First-principles data

## tetragonal CsAuBr3 perovskite
DFT-r2SCAN results
cell volume per atom: 35.0 Å³ per atom

## InGa3PAs3 [Pm]
DFT-PBEsol results
d_min(In–first shell): 2.524 Å
longest In bond length in the first coordination shell: 2.584 Å

## CsAu3PCl [P3m1]
GW (G₀W₀@PBE) results
calculated E_gap: 0.95 eV

## HfZrSi2O8 [I-4m2], +2.4% uniaxial strain along [100]
DFT-PBE results
cell parameter along the c axis: 5.978 Å
theoretical density: 5.576 g/cm³
mean NN distance: 1.726 Å
d_min(Zr–first shell): 2.146 Å
longest Zr bond length in the first coordination shell: 2.284 Å
mean transverse strain ε_trans: -0.380 %

## FeS2 [Pnnm], on the lattice of FeSe2
DFT-PBEsol results
mean NN distance: 2.339 Å
mean distance d_avg of the 4 nearest atoms from the S site: 2.385 Å

## B5AlN3Sb3 [Pm]
DFT (LDA) results
electronic DOS in a window of about ±0.4 eV centered on the Fermi energy: 0.263 states/eV per atom

## CdCl2-type NiCl2 [R-3m]
DFT (LDA) results
remark: doubtful
electron effective mass: 1.07 m0

## α-As
PBE+D3(BJ) results
GH: 42.03 GPa
Hill Young's modulus EH: 101.2 GPa
E − E(Cmce): -49.37 meV/atom
νH: 0.204
lab value: Young's modulus = 75.8 GPa

## LaPt2GeSn [Pmm2]
DFT-PBEsol results
cell volume per atom: 20.7 Å³ per atom

## ReSSe [P-3m1], -1% isotropic strain within the (0001) plane
PBE+D3(BJ) results
remark: doubtful
strain energy: 1.878 meV/atom

## NiMo [Pm-3m], on the lattice of NiFe
vdW-DF-cx results
remark: without LO-TO splitting
highest-frequency Γ mode without LO–TO splitting: 197 cm^-1

## MgZnO2 [Pmmn], +1.2% uniaxial strain along [001]
DFT-r2SCAN results
longest O bond length in the first coordination shell: 2.162 Å
mean transverse strain ε_trans: -0.303 %

## Ta6CN2 [P312]
r²SCAN+rVV10 results
electronic DOS in a window of about ±0.2 eV centered on the Fermi energy: 0.283 states/eV per atom

## La2RuAlO6 [I4/m], +1% biaxial strain in the (001) plane, other dimensions held
DFT-PBEsol results
net magnetic moment μ: 0.10 Bohr magnetons per atom

## HfTiSi2O8 [I-4m2]
DFT-PBEsol results
E_form: -3.10 eV per atom

## ordered Si0.5Ge2.5N4 [Pm], -2.4% isotropic strain within the (001) plane
DFT-PBEsol results
remark: doubtful
directionally averaged hole effective mass (harmonic mean): 3.359 m0
strain energy: 17.26 meV/atom

## ordered Hf0.5Zr0.5S2 [P3m1]
r²SCAN+D3(BJ) results
cell volume per atom: 22.7 Å³ per atom

## Pb2SSe, sheet
revPBE results
valence band maximum below the vacuum level: 4.47 eV

## MnB2VO6 [R-3], sheared by +3.38% between the [11-20] and [1-100] axes
DFT-PBEsol results
mean NN distance: 1.506 Å
d_min(B–first shell): 1.379 Å
longest B bond length in the first coordination shell: 1.387 Å

## MgLaScO4 [I4mm], at 8 GPa
DFT-PBEsol results
volumetric strain: -5.050 %

## InSc2AlN4 [P2/m]
DFT-PBE results
GH: 117.8 GPa
Hill Young's modulus EH: 294.8 GPa
νH: 0.251
polycrystalline longitudinal elastic wave velocity vl: 8.149 km/s
transverse acoustic velocity vT in polycrystalline form: 4.701 km/s

## Ta5N6 [P63/mcm], +1% uniaxial strain along [11-20]
rev-vdW-DF2 results
remark: doubtful
electronic DOS in a window of about ±0.4 eV centered on the Fermi energy: 0.281 states/eV per atom

## Ag2Cu3Al5 [C2/m]
EAM (force field) results
remark: doubtful: it relaxed to a cell whose proportions differ from the given one's by over 8%
cell volume per atom: 16.7 Å³ per atom

## ordered GaAs0.25Sb0.75 [Cm], at 0.5 GPa
DFT-r2SCAN results
cell volume per atom: 27.1 Å³ per atom